DFT results

Measurements on ZrBr2 (phase not stated) find a formation enthalpy of -404.6 kJ/mol, or -1.398 eV/atom. r²SCAN+rVV10 gives ZrBr$_2$ (R$\bar{3}$m) a formation energy of -1.51 eV per atom.

Boltzmann equation in PET-OMat, on a structure that the potential relaxed and DFT didn't gives Sr$_3$Ni$_2$O$_6$ (R$\bar{3}$c) (temperature: 300) (remark: without scattering by spins) a lattice thermal conductivity along b at 300 K by the Boltzmann equation in a learned potential of 3.59 W/(m K) and a lattice thermal conductivity along c at 300 K by the Boltzmann equation in a learned potential of 4.27 W/(m K).

r²SCANh gives BeSiP$_2$ (I$\bar{4}$2d) a computed band gap of 1.93 eV.

r2SCAN gives Ru2ZrSi (Fm-3m) a magnetic moment of 0.00 μB per atom.

r2SCAN gives the (010) surface plane of InNbO$_4$ (P2/c) an ionization energy of 7.30 eV.

DD-r²SCANH with spin-orbit coupling gives ilmenite-type ZnGeO$_3$ an excess of the least direct gap over the band gap by DD-r2SCANH of 0.19 eV.

r²SCAN+U gives NaAgCu$_2$O$_4$ (P$\bar{1}$) a density of 5.84 g/cm³ and an energy above competing phases of 54 meV/atom.

strained cells' stresses (r²SCAN+rVV10) gives pyrite-type MgTe$_2$ (Pa$\bar{3}$) (temperature: 600, bands: hse06, carriers: holes, doping: 19) a longitudinal modulus, as AMSET was given it of 79 GPa.

r2SCAN gives NaMg$_7$V$_2$O$_9$F (P4/mmm) a computed band gap of 1.04 eV.

HSE06 with spin-orbit coupling predicts that YBiZrO$_4$Cl$_2$ (I4mm) has an excess of the least direct gap over the band gap with spin-orbit coupling in HSE06 of 0.60 eV, a valley splitting of the valence edge in HSE06 of 0.000 meV and a share of Rashba's pattern in the conduction edge's spins in HSE06 of 100 %.

r2SCAN gives Sm$_3$IrO$_7$ (P2$_1$2$_1$2$_1$) (temperature: 300) (remark: without scattering by spins) a lattice thermal conductivity in its best direction at 300 K by the Boltzmann equation in r2SCAN of 2.89 W/(m K), a mean lattice thermal conductivity with one isotope of each element at 300 K by the Boltzmann equation in r2SCAN of 2.43 W/(m K), a lattice thermal conductivity along a at 300 K by the Boltzmann equation in r2SCAN of 2.61 W/(m K), a lattice thermal conductivity along b at 300 K by the Boltzmann equation in r2SCAN of 1.73 W/(m K) and a lattice thermal conductivity along c at 300 K by the Boltzmann equation in r2SCAN of 2.89 W/(m K).

r²SCAN, with a core hole gives Ni2Pd3 (P-1) (element: Ni) a mean Ni 2p3/2 binding energy with a core hole of 851.55 eV and a range of the Ni 2p3/2 binding energies over the sites of 0.04 eV.